Simulation summary

r2SCAN with HSE06 band edges gives the Sb_Te defect in Mg1 O6 Sr2 Te1 (space group C2/m, monoclinic) (remark: further charges may be stable) a zero-phonon transition energy for electron capture by the q = 0 defect of 3.44 eV, a relaxation energy for electron capture in charge state 0 of 1.28 eV, a mean phonon energy E_ph for capture of an electron by the 0 charge state of 51 meV, a lower bound on the Huang–Rhys factor S for electron capture in charge state 0 of 24.9, a classical electron capture barrier for charge state 0 of 0.90 eV and an emission peak energy for radiative electron capture in charge state 0 of 2.15 eV.
r2SCAN with HSE06 band edges gives the v_S defect in Cu3 S1 Te3 V1 (space group R3m, rhombohedral) a zero-phonon transition energy for electron capture by the q = +1 defect of 0.56 eV, a relaxation energy for electron capture in charge state +1 of 0.31 eV, a mean phonon energy E_ph for capture of an electron by the +1 charge state of 12 meV and a classical electron capture barrier for charge state +1 of 0.05 eV.
hybrid DFT (HSE06) predicts that La on Ca's site in CaY2S4 (space group Pnma) (remark: further charges may be stable) has a (0/+) level relative to the valence band maximum of 2.43 eV and a (0/+) level's depth below the conduction band minimum of 0.03 eV.
hybrid DFT (HSE06) gives the (001) surface of Ba2TeF2 (space group I4/mmm) (ending in half a plane of Te over Ba, from the bulk band edges) an E_vac − E_VBM of 6.2 eV.
r2SCAN+U gives the random-alloy phase of Dy0.5Gd0.5VO3 (space group Pnma, orthorhombic) (remark: One of its two starts of the spins gave no result, and may have been far lower, so its energies are only upper limits) a mean nearest-neighbour Gd–O distance of 2.45 angstrom and a mean nearest-neighbour Dy–O distance of 2.43 angstrom.
r2SCAN+rVV10 with HSE06 band edges gives the Cl_S defect in Cs3AsS4 (cesium tetrathioarsenate) (space group Pnma, orthorhombic) (site 4c at 0.21 0.25 0.75, in the growth that favours it most) an E_form (E_F at midgap) of 1.05 eV.
DFT (r2SCAN) gives the Ag1 Pt4 Sr1(100) surface (space group F-43m, cubic) (Ag-terminated, with 2 Pt beneath) a workfunction of 4.6 eV.
r2SCAN+rVV10 gives the (10-1) surface of Ba4Si3Br2 (space group P21/c) (ending in Ba over Ba and Br) a surface energy γ of 0.6 J m-2.